Simulation summary

According to r2SCAN+U, ZnNiFeF6 in P42nm has a shear elastic modulus of 38.3 GPa, an elastic modulus (E) of 104 GPa, a Poisson ratio (ν) of 0.35, a ρ_calc of 4.66 g/cm^3, a hydrostatic bulk modulus of 117 GPa and a universal anisotropy of 2.0.